DFT results

When VTc4Si3 (I4/mcm) is calculated with DFT-r2SCAN, the formation energy is -0.51 eV per atom.
When W2Si3As3S4 (No. 149) is calculated with r²SCAN+D4, the formation energy is -0.50 eV per atom.
When Ti4Ir3 (No. 12) is calculated with DFT-PBEsol, the formation energy is -0.77 eV per atom.
We ran DFT-r2SCAN on ScSnP2 (R-3m) and found that its formation energy is -0.67 eV per atom.
When Tl2Sc2Te3Se (No. 166) is calculated with DFT-r2SCAN, the formation energy is -1.16 eV per atom.
When Sc4GeS3 (No. 47) is calculated with DFT-r2SCAN, the formation energy is -1.85 eV per atom.
We ran DFT-r2SCAN on Pb4Sn2TaAsO13 (P21) and found that its formation energy is -1.80 eV per atom.
We ran DFT-r2SCAN on CaZnSb2 (No. 139) and found that its formation energy is -0.61 eV per atom.
We ran r²SCAN+rVV10 on CsRb4SnP3 (No. 14) and found that its formation energy is -0.48 eV per atom.
We ran HSE06+D3 on Li5SrMgBi3 (No. 160) and found that its formation energy is -0.77 eV per atom.
When YZr2N3 (No. 164) is calculated with DFT-r2SCAN, the formation energy is -1.93 eV per atom.
When CuS2 (No. 160) is calculated with rev-vdW-DF2, the formation energy is 0.08 eV per atom.
When Mn4Co8AlSi3 (No. 221) is calculated with DFT-r2SCAN, the formation energy is -0.47 eV per atom.
We ran DFT-PBEsol on Sn3AsTe2 (P-3m1) and found that its formation energy is -0.19 eV per atom.
We ran DFT-r2SCAN on ordered RbBr0.5Cl2.5 (No. 11) and found that its formation energy is -1.23 eV per atom.
We ran DFT-r2SCAN on HoTaF8 (No. 66) and found that its formation energy is -3.86 eV per atom.